First-principles data

Y2CeTl3Se6 [C2/m] by HSE06 hybrid DFT -> theoretical energy gap 1.86 eV
AgCsSe [Cmcm] by HSE06 hybrid DFT -> theoretical direct gap Eg^dir 2.78 eV, theoretical band gap including spin-orbit coupling 2.68 eV
Sn2PdMg4 [Cmmm] by r2SCAN meta-GGA -> mean atoms-in-molecules (AIM) basin volume for Mg 7.4 Å3, mean atoms-in-molecules (AIM) basin volume for Pd 38.4 Å3, mean atoms-in-molecules (AIM) basin volume for Sn 41.9 Å3
SnHf4S8 [R-3m] by r2SCAN meta-GGA -> electronic density of states at the Fermi level N(EF) 0.35 per eV per atom